DFT results

crystal	symmetry	system	method	remark	result
K2Zn2Ga7P9	Imm2	-	r2SCAN+rVV10	-	volume per atom 21 Å³/atom
(001) ordered Cu3Se1.5S0.5 surface	Cmm2	-	DFT (r2SCAN)	-	surface energy per unit area 0.4 J/m²
Ag2MgGeO4	I-4	-	DFT (r2SCAN)	-	density ρ 5.69 g/cm³; energy relative to competing phases 44 meV/atom; cohesive energy (E_coh) 4.30 eV per atom
(001) Li2W2O7 surface	P-1	-	DFT (r2SCAN)	-	surface energy per unit area 0.4 J/m²
Cu5Zr12N18	P-62m	-	DFT (PBEsol)	-	G 39 GPa; E-modulus 109 GPa
SrCa(O2)(OH)2	P2/m	start: r²SCAN	G0W0@r2SCAN	-	lowest direct r2SCAN+G0W0 bandgap 6.14 eV; energy difference between the lowest direct and fundamental quasiparticle gaps (G₀W₀, r²SCAN starting point) 0.01 eV
HfTa3Ir4Ge4H	Cm	spin-restricted	DFT (r2SCAN)	-	density ρ 13.46 g/cm³; cohesive energy (E_coh) 6.53 eV per atom
CsIr2Al9	P6/mmm	-	DFT (r2SCAN)	-	calculated VBM–CBM gap 0.0 eV
NaLiGd2Mg2Si2O8F4	I41/acd	-	an estimate of Ce³⁺'s light (r2SCAN+U ΔSCF and a learned potential's force constants, scaled to measurement)	-	estimated photon energy of 5d → 4f emission from trivalent cerium 2.56 eV
Cd2SiO4	Pnma	-	DFT (r2SCAN)	-	volume per atom 13 Å³/atom
Sc4SnSe3	I4/mmm	-	r2SCAN+rVV10	-	volume per atom 22 Å³/atom
Rb7InTe4	R-3m	-	hybrid DFT (HSE06)	-	calculated VBM–CBM gap 2.1 eV
Pd2Pt2Cu	R-3m	-	DFT (r2SCAN)	-	enthalpy of formation 0.0 eV per atom
CdBe4Te5	I-4m2	hydrogen interstitial	the study of a defect (r2SCAN+rVV10, against HSE06's band edges)	-	mid-gap defect formation energy in the most favourable chemical-potential limit 1.53 eV
Y3BiO6	Ia-3	-	a fit to the RPA's screening (on r2SCAN's bands)	-	screening parameter μ 1.34 Å⁻¹
TlSe2	I4/mcm	-	r2SCAN+rVV10	with spin-orbit coupling	energy relative to competing phases 45 meV/atom